Computed values

With PW91, we obtain for hexagonal Ta5Si3 (under biaxial strain of +1% in the (0001) plane) a density of states N(E) averaged over approximately E_F ± 0.4 eV of 0.655 states/eV per atom.
With RPBE, we obtain for perovskite CoRbF3 (remark: doubtful) a density of states N(E) averaged over approximately E_F ± 0.4 eV of 0.770 states/eV per atom.